Simulation summary

[r2SCAN+SOC] Cd₄SeS₃ (space group Pmn2₁): Seebeck coefficient at zero doping and T = 900 K = -642 μV/K
[HSE06+SOC] Ag₂ZnSiTe₄ (space group I4̄2m): Sa (undoped, 600 K) = -362 μV/K, Sa (undoped, 900 K) = -252 μV/K, undoped c-axis Seebeck coefficient at 600 K = -317 μV/K, undoped c-axis Seebeck coefficient at 900 K = -178 μV/K